We ran ωB97M-V//ωB97X-D3(BJ) on gaseous ZrCpMe2 (name: (cyclopentadienyl)dimethylzirconium) (remark: a ground state's spin is unsure) and found that its Zr 4d share of the extra electron's orbital in the relaxed anion is 63 %, its Zr 5s share of the extra electron's orbital in the relaxed anion is 19 %, its C 2p share of the extra electron's orbital in the relaxed anion is 13 % and its root-mean-square radius of the extra electron's orbital in the relaxed anion is 2.1 Å. When gaseous ZrCl(NH2)2 (name: diamidochlorozirconium) is calculated with ωB97M-V//ωB97X-D3(BJ), the Zr 4d share of the extra electron's orbital in the relaxed anion is 52 %, the Zr 5s share of the extra electron's orbital in the relaxed anion is 41 %, the share of the extra electron's orbital in the relaxed anion that lies outside the free atoms' occupied shells is 5 % and the root-mean-square radius of the extra electron's orbital in the relaxed anion is 2.3 Å. We ran ωB97M-V//ωB97X-D3(BJ) on gaseous ZrEtCl3 (name: trichloro(ethyl)zirconium) and found that its Zr 4d share of the extra electron's orbital in the relaxed anion is 76 %, its Cl 3p share of the extra electron's orbital in the relaxed anion is 9 %, its Zr 5s share of the extra electron's orbital in the relaxed anion is 8 %, its share of the extra electron's orbital in the relaxed anion that lies outside the free atoms' occupied shells is 7 % and its root-mean-square radius of the extra electron's orbital in the relaxed anion is 1.6 Å. We ran ωB97M-V//ωB97X-D3(BJ) on gaseous Zr(OtBu)4 (name: tetrakis(tert-butoxo)zirconium) (remark: the ion is at best metastable) and found that its Zr 4d share of the extra electron's orbital in the relaxed anion is 64 %, its Zr 5s share of the extra electron's orbital in the relaxed anion is 28 %, its O 2p share of the extra electron's orbital in the relaxed anion is 5 % and its root-mean-square radius of the extra electron's orbital in the relaxed anion is 1.8 Å. When gaseous ZrF (name: zirconium monofluoride) is calculated with ωB97M-V//ωB97X-D3(BJ), the Zr 4d share of the extra electron's orbital in the relaxed anion is 93 % and the root-mean-square radius of the extra electron's orbital in the relaxed anion is 1.5 Å. We ran ωB97M-V//ωB97X-D3(BJ) on gaseous Zr(OiPr)3 (name: triisopropoxozirconium) and found that its Zr 4d share of the extra electron's orbital in the relaxed anion is 49 %, its Zr 5s share of the extra electron's orbital in the relaxed anion is 43 %, its share of the extra electron's orbital in the relaxed anion that lies outside the free atoms' occupied shells is 5 % and its root-mean-square radius of the extra electron's orbital in the relaxed anion is 2.4 Å. We ran ωB97M-V//ωB97X-D3(BJ) on gaseous Zr(OiPr)4 (name: tetraisopropoxozirconium) (remark: the ion is at best metastable) and found that its Zr 4d share of the extra electron's orbital in the relaxed anion is 62 %, its Zr 5s share of the extra electron's orbital in the relaxed anion is 28 %, its O 2p share of the extra electron's orbital in the relaxed anion is 5 % and its root-mean-square radius of the extra electron's orbital in the relaxed anion is 1.9 Å.